Calculated properties

crystal & symmetry & system & theory & remark & result \\
\hline
LiSi$_2$N$_3$ & Cc, no. 9 & (201) surface & r²SCAN & may be polar & surface energy 2.52 J/m2 \\
GdSc$_4$Fe$_5$ & P4/m, no. 83 & - & r²SCAN & - & formation energy 0.09 eV/atom \\